Calculated properties

Sb3GaSeS3Te2 (space group Cm) was studied in vdW-DF-C09, where its enthalpy of mixing ΔH$_{mix}$ from the Cm end members Sb$_3$GaSe$_4$Te$_2$ and Sb$_3$GaS$_4$Te$_2$ equals 12.80 meV atom⁻¹.